Calculated properties

- Sr$_{2}$Rh$_{5}$B$_{2}$ (#166): DFT (r2SCAN) shortest Rh–B bond length 2.09 Å, smallest rhodium–rhodium separation d$_{min}$ 2.72 Å, smallest strontium–strontium separation d$_{min}$ 3.10 Å
- MnRuIrSi (#216): DFT (r2SCAN) mean Mn Bader volume 8.9 Å^3, mean Ru Bader volume 15.2 Å^3, mean Ir Bader volume 18.0 Å^3, mean Si Bader volume 10.1 Å^3
- C$_{10}$H$_{8}$F$_{5}$O$_{4}$Re (#2): r²SCAN+rVV10 electron band mass 23.00 m₀
- Ti$_{2}$W$_{4}$Al$_{3}$C$_{3}$ (#15): DFT (r2SCAN) electric field gradient V$_{zz}$ at Ti 2.24 ×10²¹ V/m², EFG asymmetry parameter η at the Ti site 0.35, Ti NQCC (absolute value) 13.4 MHz, highest nuclear quadrupole resonance frequency of titanium 2.83 MHz
- La$_{4}$Sn$_{2}$P (#12): DFT (r2SCAN) volume per atom 31.9 Å^3/atom
- La2Ag2SnSi (P3m1): DFT (r2SCAN) Q$_{LSP}$ (−ε′/ε″) at 633 nm 0.01, α$_{s}$ (opaque sample) 48 %, daylight transmission at 10 nm thickness 28 %, hyperbolic spectral bandwidth Δ(ħω) 0.00 eV, average interband ε₂ between 800 and 2500 nm 21
- AgIn(SeO$_{4}$)$_{2}$ (#148): DFT (r2SCAN) energy above the convex hull 27 meV atom⁻¹, cohesive energy 3.61 eV/atom, ρ 5.29 g/cm³
- YCoFeO5 (P21/c): r²SCAN+U formation energy per atom -2.17 eV/atom